First-principles data

| Compound | Symmetry | Case | Theory | Result |
|---|---|---|---|---|
| half-Heusler ZrCoBi | - | under biaxial strain of +3% in the (110) plane | CHGNet 0.3.0 (machine-learned potential) | average volume per atom 20.6 Å^3/atom |
| Cd4TeS3 | P-43m | +1.6% uniaxial strain along [111] | DFT-LDA | hole conductivity effective mass (directional harmonic mean) 0.168 m_e; strain energy 1.364 meV/atom; axial stress under uniaxial loading (tensile positive) 1.047 GPa |
| wurtzite ZnSe | P63mc | +1.5% biaxial strain in the (0001) plane, other dimensions held | PET-MAD-S 1.6 (machine-learned potential) | strain energy 4.444 meV/atom; average of the two in-plane principal stresses (tension taken as positive) 2.021 GPa |
| WReTe$_{4}$ | P$\bar{6}$m2, No. 187 | - | vdW-DF-cx | N(E) within ~0.2 eV of E$_{F}$ 0.599 states/eV per atom |
| ordered Sr$_{0.5}$Ba$_{0.5}$O | R$\bar{3}$m, No. 166 | under 4 GPa | GGA-PBE | VRH shear modulus G 47.47 GPa; polycrystalline Young's modulus (Hill) 121.7 GPa; stiffness matrix element C11 151.8 GPa; stiffness matrix element C12 59.45 GPa; stiffness matrix element C13 65.35 GPa |
| In$_{4}$Al$_{4}$NP$_{7}$ | Cm, No. 8 | - | PBE+D3(BJ) | formation energy per atom -0.35 eV/atom |
| ordered GeS$_{1.25}$Te$_{0.25}$Se$_{0.5}$ | Cm, No. 8 | - | PET-OMat-S (machine-learned potential) | lowest q = 0 optical phonon frequency ν$_{opt}$ (minus sign if imaginary) 40.63 cm^-1 |
| SnGe3Te4 | Cmmm | - | GGA-PBE | formation energy per atom -0.12 eV/atom |